Computed values

Crystal & Case & Method & Remark & Computed band-gap energy (counting any defect levels) [eV] \\
\hline
(Ca, Ti) co-doped layered hexagonal AlN with 16.7% Ca and 16.7% Ti on the cation sites, layers held flat & in-plane lattice fixed to that of wurtzite (0001) at 0% biaxial strain, one Al32Ca8Ti8N48 special quasirandom structure & DFT (PBEsol) & the same calculation in HSE06 missed its lab check & 0.51 \\